r2SCAN predicts that P substituting for S in trigonal Zn3SSe2 [No. 156] (1 out of 4) (remark: doubtful) has a net spin magnetic moment per cell of 0.459 μB and a highest spin magnetic moment among all atomic sites of 0.080 μB. PBEsol predicts that Al substituting for Fe (3-fold site) in rhombohedral scandium bismuth iron oxide ScBiFe2O6 [No. 146] (1 out of 8) has a net spin magnetic moment per cell of 5 μB and a highest spin magnetic moment among all atomic sites of 3.762 μB. r2SCAN+D3(BJ)-ATM predicts that C substituting for N (site 1 of 5) in orthorhombic yttrium scandium indium nitride YSc2In2N5 [No. 44] (1 out of 15) has a net spin magnetic moment per cell of 1 μB and a highest spin magnetic moment among all atomic sites of 0.479 μB. WC predicts that a neutral missing O atom in monoclinic sodium vanadium oxide NaVO2 [No. 12] (+1.5% biaxial strain in the (001) plane (hexagonal {0001}), 36-atom supercell) (remark: not the ground state) has a net spin magnetic moment per cell of 18 μB and a highest spin magnetic moment among all atomic sites of 1.879 μB.